Calculated properties

With r²SCAN, we obtain for Mg4ZnSTeSe3 (P1) a median energy of optical transitions of 6.383 eV and a mixing enthalpy with respect to P1 Mg4ZnSSe4 and P1 Mg4ZnSTe4 of 15.95 meV/atom.

With HSE06, we obtain for Mg2Pb3Se3S2 (Imm2) a median energy of optical transitions of 3.923 eV.